formula, space group, theory, formation energy [eV/atom]
Mo3WIr2Ni2, Fmm2, MACE-MPA-0 (machine-learned potential), -0.14
AuLaO2, "P21/m, monoclinic", MACE-MPA-0 (machine-learned potential), -2.35
YGaF6, "Fm-3m, cubic", HSE06, -3.57
RuRhP, "F-43m, cubic", BLYP, -0.40
Sc4Te3SeS3, "C2, monoclinic", r2SCAN, -1.70
Mo6RuAg, "Pm-3, cubic", PBEsol, 0.22
Y2CoNiB2N2, "P-4m2, tetragonal", r2SCAN, -1.20
ordered BaS0.25Se0.75, "Pmmm, orthorhombic", PET-MAD-S 1.6 (machine-learned potential), -2.43